DFT results

Task: estimate the DFT-r2SCAN result for tetragonal ZrMgSc₆ (P4/mmm, No. 123).
Answer: Vzz(Mg) 0.49 ×10²¹ V/m², asymmetry parameter of the electric field gradient at Mg 0.00, Mg quadrupolar coupling magnitude 2.37 MHz, position of the highest-frequency peak in the magnesium NQR spectrum 0.711 MHz, Vzz(Zr) 1.63 ×10²¹ V/m² and asymmetry parameter of the electric field gradient at Zr 0.00